DFT results

According to DFT-PBEsol, Hf substituting for Fe in L12 Ni3Fe [Pm-3m] (1 in 8) has a substitutional energy of -1.1 eV.
At the MACE-MPA-0 (machine-learned potential) level, the point defect Mn(Zr) (site 1 of 3) in Zr6NbC7 [No. 166] (1 in 18) shows a substitutional energy of 3.4 eV.
According to WC, the point defect Te(Br) in a sheet of NbS2Br2 (1 in 12) (remark: doubtful: it includes the strain energy of another functional's geometry) has a substitutional energy of 2.1 eV.
According to DFT-PBEsol, the point defect Sn(Ge) in ordered ZnGe0.5Si0.5N2 [No. 82] (1 in 4) has a substitutional energy of 1.3 eV.
At the MACE-MPA-0 (machine-learned potential) level, the point defect Re(Ge) (site 1 of 2) in germanium (Ge) [No. 96] (1 in 48) shows a substitutional energy of 2.7 eV.
According to MACE-MPA-0 (machine-learned potential), the point defect Au(Ni) in NiCuGa4 [No. 69] (1 in 4) has a substitutional energy of 0.8 eV.
According to DFT-PBEsol, the point defect Pb(Mo) in wolframite-type magnesium molybdate [No. 13] (1 in 4) has a substitutional energy of 8.8 eV.
According to DFT-r2SCAN, Se substituting for N in HfTiN2 [R-3m] (1 in 14) (remark: doubtful) has a substitutional energy of 4.6 eV.